Calculations on ZrN in contact with Si(100) with r²SCAN yield an interfacial energy per unit area (γ_int) of 1.99 J m⁻². With r²SCAN, we obtain for NbIr3 on 4H-SiC(000-1) an interfacial energy per unit area (γ_int) of 1.50 J m⁻². Calculations on Nb₃In in contact with 4H-SiC(0001) with r²SCAN yield an interfacial energy per unit area (γ_int) of 1.21 J m⁻². Calculations on HfMo2 on AlGaAs2(110) with r²SCAN yield an interfacial energy per unit area (γ_int) of 0.53 J m⁻².